* monoclinic HfO2 in P21/c, Ir on Hf's site, charge +2, spin 3/2, about C1 symmetry, nucleus: O with 1 Ir at 1.99 Å and 3 Hf at 2.21 to 2.40 Å, 1.99 Å from the atom with the most spin: DD-PBE0 on HSE06 geometries (remark: the ground state is unsure) isotropic ¹⁷O hyperfine coupling a -4.31 MHz, axial ¹⁷O hyperfine coupling b (A∥ = a + 2b) 4.28 MHz, quadrupole coupling eQVzz/h of ¹⁷O -4.98 MHz, net spin on the atom (in its Voronoi cell) 0.133 electrons